a-InGaZnO (In:Ga:Zn = 1:4:1), Ga atom (bonded to 4 O; 3.79 Å from the defect) at interstitial H (charge -1; as H on metal; nearest metals In at 1.8 Å, In at 3.0 Å, Ga at 3.1 Å, Ga at 3.2 Å and Ga at 3.2 Å)
functional: LAK on r2SCAN geometries
remark: such values missed their lab check; a learned potential made the glass; usually not the lowest form at this charge; includes a lasting rearrangement of the glass; the sign means little, as η is near 1
gallium-71 quadrupolar coupling C_Q: 19.5 MHz

non-crystalline Ga-Zn oxide of metal composition Ga:Zn = 1:1, Ga atom (bonded to 4 O; 3.11 Å from the defect) at interstitial H (charge -1; as H on metal; nearest metals Zn at 1.6 Å, Zn at 1.8 Å, Ga at 3.1 Å, Ga at 3.2 Å and Zn at 3.3 Å)
functional: HSE06 on r2SCAN geometries
remark: such values missed their lab check; a learned potential made the glass; usually not the lowest form at this charge
gallium-71 quadrupolar coupling C_Q: 14.3 MHz

non-crystalline In-Ga oxide of metal composition In:Ga = 1:5, Ga atom (bonded to 4 O at 1.82 to 1.87 Å) (the 3rd highest in coupling of 3 such), defect-free, quenched sample 4
functional: DFT (r2SCAN)
remark: such values missed their lab check; a learned potential made the glass; the sign means little, as η is near 1
gallium-71 quadrupolar coupling C_Q: -12.3 MHz
EFG tensor asymmetry: 0.92

amorphous InGaZnO4 with a low mass density of 4.75 g cm⁻³, Ga atom (bonded to 5 O; to 4 O without the defect; 3.49 Å from the defect) at interstitial H (charge -1; as a hydroxyl; nearest metals Zn at 2.6 Å, Zn at 2.7 Å, In at 3.0 Å, Ga at 3.5 Å and In at 3.8 Å)
functional: LAK on r2SCAN geometries
remark: such values missed their lab check; a learned potential made the glass; the structure isn't a minimum in HSE06; metals trap two of the electrons, and in HSE06 such forms are almost never as stable as charge +1; includes a lasting rearrangement of the glass
gallium-71 quadrupolar coupling C_Q: -19.7 MHz

a-InGaZnO (In:Ga:Zn = 1:3:2), Ga atom (bonded to 4 O; 3.56 Å from the defect) at an O vacancy holding one H (charge -1; as H on metal; the missing O was bonded to 2 Ga and 1 Zn; nearest metals Ga at 1.5 Å, Ga at 1.7 Å, Zn at 2.3 Å, Ga at 3.2 Å and Ga at 3.3 Å)
functional: LAK on r2SCAN geometries
remark: such values missed their lab check; a learned potential made the glass; metals trap two of the electrons, and in HSE06 such forms are almost never as stable as charge +1
gallium-71 quadrupolar coupling C_Q: -8.0 MHz

non-crystalline In-Ga oxide of metal composition In:Ga = 1:2, Ga atom (bonded to 5 O at 1.89 to 1.99 Å), defect-free, quenched sample 5
functional: DFT (r2SCAN)
remark: such values missed their lab check; a learned potential made the glass
gallium-71 quadrupolar coupling C_Q: -11.2 MHz
EFG tensor asymmetry: 0.74

non-crystalline Ga-Zn oxide of metal composition Ga:Zn = 5:1, Ga atom (bonded to 6 O; to 5 O without the defect; 2.61 Å from the defect) at interstitial H (charge -1; as a hydroxyl; nearest metals Zn at 2.2 Å, Ga at 2.6 Å, Ga at 2.7 Å, Ga at 2.8 Å and Ga at 2.9 Å)
functional: LAK on r2SCAN geometries
remark: such values missed their lab check; a learned potential made the glass; metals trap two of the electrons; includes a lasting rearrangement of the glass
gallium-71 quadrupolar coupling C_Q: -23.4 MHz

a-Ga2O3, Ga atom (bonded to 4 O; 3.77 Å from the defect) at interstitial H (charge +1; as a hydroxyl; nearest metals Ga at 2.4 Å, Ga at 2.5 Å, Ga at 2.7 Å, Ga at 3.0 Å and Ga at 3.5 Å)
functional: HSE06 on r2SCAN geometries
remark: such values missed their lab check; a learned potential made the glass; includes a lasting rearrangement of the glass
gallium-71 quadrupolar coupling C_Q: 20.6 MHz

non-crystalline In-Ga oxide of metal composition In:Ga = 1:1, Ga atom (bonded to 4 O; to 5 O without the defect; 2.41 Å from the defect) at an O vacancy (charge +2; the missing O was bonded to 3 In and 1 Ga; nearest metals In at 2.3 Å, Ga at 2.4 Å, In at 2.6 Å, In at 2.8 Å and In at 3.8 Å)
functional: HSE06 on r2SCAN geometries
remark: such values missed their lab check; a learned potential made the glass
gallium-71 quadrupolar coupling C_Q: 24.7 MHz

non-crystalline Ga-Zn oxide of metal composition Ga:Zn = 1:2, Ga atom (bonded to 4 O at 1.83 to 1.92 Å), defect-free, quenched sample 3
functional: DFT (r2SCAN)
remark: such values missed their lab check; a learned potential made the glass
gallium-71 quadrupolar coupling C_Q: 11.5 MHz
EFG tensor asymmetry: 0.62

amorphous Ga-Zn oxide (Ga:Zn = 2:1), Ga atom (bonded to 4 O; 3.93 Å from the defect) at an O vacancy with one H 4.1 Å away (charge -1; as H on metal; the missing O was bonded to 2 Ga and 1 Zn; the metals nearest to the vacant site are Zn at 1.3 Å, Ga at 1.4 Å, Ga at 2.5 Å, Ga at 3.3 Å and Ga at 3.7 Å)
functional: LAK on r2SCAN geometries
remark: such values missed their lab check; a learned potential made the glass; metals trap two of the electrons; includes a lasting rearrangement of the glass
gallium-71 quadrupolar coupling C_Q: -10.5 MHz

amorphous In-Ga-Zn oxide (In:Ga:Zn = 3:2:1), Ga atom (bonded to 4 O; 2.61 Å from the defect) at an O vacancy (charge 0; the missing O was bonded to 2 In and 1 Ga; nearest metals In at 1.7 Å, In at 1.9 Å, Ga at 2.6 Å, Ga at 3.1 Å and Ga at 3.4 Å)
functional: HSE06 on r2SCAN geometries
remark: such values missed their lab check; a learned potential made the glass
gallium-71 quadrupolar coupling C_Q: 23.3 MHz

non-crystalline In-Ga oxide of metal composition In:Ga = 2:1, Ga atom (bonded to 5 O; to 6 O without the defect; 1.90 Å from the defect) at an O vacancy (charge 0; the missing O was bonded to 2 In and 1 Ga; nearest metals In at 1.7 Å, Ga at 1.9 Å, In at 2.4 Å, In at 3.4 Å and In at 3.4 Å)
functional: DFT (r2SCAN)
remark: such values missed their lab check; a learned potential made the glass; it may ionize in a larger cell
gallium-71 quadrupolar coupling C_Q: -8.2 MHz
EFG tensor asymmetry: 0.79

a-InGaZnO (In:Ga:Zn = 5:1:3), Ga atom (with a share of the trapped electrons; neighbours O at 1.95, 1.98, 2.05 and 2.15 Å; nearest metal Zn at 2.75 Å; 1.56 Å from the defect) at an O vacancy with one H 3.0 Å away (charge -1; as H on metal; the missing O was bonded to 1 Ga and 2 Zn; the metals nearest to the vacant site are Ga at 1.6 Å, Zn at 1.7 Å, Zn at 2.0 Å, Zn at 3.0 Å and Zn at 3.2 Å)
functional: HSE06 on r2SCAN geometries
remark: such values missed their lab check; a learned potential made the glass; it may ionize in a larger cell; metals trap two of the electrons, and in HSE06 such forms are almost never as stable as charge +1
gallium-71 quadrupolar coupling C_Q: -16.3 MHz
EFG tensor asymmetry: 0.20

a-InGaZnO (In:Ga:Zn = 2:1:3), Ga atom (bonded to 4 O; 2.44 Å from the defect) at interstitial H (charge +1; as a hydroxyl; nearest metals Zn at 2.4 Å, Ga at 2.4 Å, In at 2.4 Å, Zn at 2.6 Å and In at 2.7 Å)
functional: LAK on r2SCAN geometries
remark: such values missed their lab check; a learned potential made the glass; includes a lasting rearrangement of the glass; the sign means little, as η is near 1
gallium-71 quadrupolar coupling C_Q: -16.6 MHz

amorphous In-Ga-Zn oxide (In:Ga:Zn = 2:1:1), Ga atom (bonded to 4 O; 3.10 Å from the defect) at interstitial H (charge +1; as a hydroxyl; nearest metals Ga at 2.3 Å, In at 2.6 Å, In at 2.8 Å, Ga at 3.1 Å and In at 3.2 Å)
functional: HSE06 on r2SCAN geometries
remark: such values missed their lab check; a learned potential made the glass; includes a lasting rearrangement of the glass
gallium-71 quadrupolar coupling C_Q: -10.2 MHz